Task: estimate the PET-OMat-S (machine-learned potential) result for a (010) slab of Y2Al in Pnma (5.1 Å slab).
Answer: surface energy 0.90 J/m²

Task: estimate the GGA-PBEsol result for Hg substituting for Ag in AgGa3As2Se2 in P-4m2 (1 in 4).
Answer: substitution energy 0.40 eV

Q: What does r²SCAN+rVV10 give for Pd7ZnAs2Te2 in I4/mmm?
A: The density of states within about 0.4 eV of the Fermi level is 0.385 states/eV per atom.

Task: estimate the r²SCAN result for Ti2PdCu2Zn2 in R-3m.
Answer: density of states within about 0.4 eV of the Fermi level 0.457 states/eV per atom, spin polarisation near the Fermi level 1.57 % and largest spin moment on one atom 0.482 μB

Task: estimate the HSE result for Y2Fe2CSn2 in C2/m.
Answer: density of states within about 0.2 eV of the Fermi level 0.376 states/eV per atom

Q: What does DFT-LDA give for HfMo23Ge8 in I-4m2?
A: The density of states within about 0.4 eV of the Fermi level is 0.502 states/eV per atom.

Task: estimate the r²SCAN+rVV10 result for a (111) slab of vacancy-ordered double perovskite K2TiCl6 in Fm-3m (22.5 Å slab).
Answer: electron affinity 4.62 eV

Task: estimate the HSE result for a (110) slab of Tl2RuCl2Br4 in C2/m (11.3 Å slab) (remark: doubtful: this k-mesh is coarse for a metal).
Answer: electron affinity 5.55 eV